amorphous InGaZnO4 of low density (4.75 g/cm³), In atom (neighbours O at 2.12, 2.15, 2.17, 2.20 and 2.23 Å; nearest metal Zn at 3.17 Å; 4.34 Å from the defect) at interstitial H (charge 0; as H on metal; nearest metals Zn at 1.7 Å, Ga at 2.0 Å, Zn at 3.3 Å, Zn at 3.7 Å and In at 3.7 Å)
functional: LAK on r²SCAN geometries
remark: a learned potential made the glass; the structure isn't a minimum in HSE06; this form is never the stable one in HSE06
s contribution to the local spin moment in the PAW sphere: -0.002 electrons
p spin population ρ$_{p}$ inside the atom's PAW sphere: -0.001 electrons
d contribution to the atomic spin moment inside the PAW sphere: 0.000 electrons

Pca2_1 Hf$_{0.5}$Zr$_{0.5}$O$_{2}$ (001) slab in vacuum (6 cation layers), 4 H$_{2}$O adsorbed per side and 1 H⁺ moved to the negative side from the positive side for every 26 Å², alternately stacked Hf and Zr planes, polar direction parallel to c
functional: HSE06 on r²SCAN+rVV10 geometries
remark: not checked against measurements; some molecules are loosely bound and turn easily; sensitive to the arrangement of H; the k-mesh can miss a band edge
electron affinity from the bulk CBM at the positive polar surface: 1.65 eV
electron affinity from the bulk CBM at the negative polar surface: 1.70 eV

hydroxylated (101) face of α-cristobalite SiO$_{2}$ with 4.9 OH nm⁻² present as single silanols, band of the O-H stretch of hydrogen-bonded OH bonded to Hf and Si (one mode per cell) at the reacting site before the step O-HfCl3* + H2O → O-HfCl2(OH)* + HCl (earlier: HfCl4 binds at O-H and loses Cl as HCl), lateral cell size 1.6 nm²
functional: DFT (PBEsol)
remark: not checked against measurements
IR intensity per cell with the field normal to the surface: 2.2 km/mol

amorphous InGaZnO_x (In/Ga/Zn molar ratio 5/1/3), O atom (bonded to 2 In, 1 Ga and 1 Zn; 3.46 Å from the defect) at interstitial H (charge -1; as a hydroxyl; nearest metals Zn at 2.4 Å, Zn at 2.5 Å, In at 2.5 Å, In at 2.9 Å and In at 3.3 Å)
functional: r2SCAN meta-GGA
remark: not checked against measurements; a learned potential made the glass; it may ionize in a larger cell; metals trap two of the electrons, and in HSE06 such forms are almost never as stable as charge +1; includes a lasting rearrangement of the glass; without the cell's charged background, about 0.2 eV higher per unit of positive charge; with the core hole its sign may differ
O 1s binding energy shift in the initial-state approximation, relative to the O mean in the pristine film: 0.35 eV
initial-state chemical shift of the O 1s XPS binding energy from the same atom's defect-free value: 0.16 eV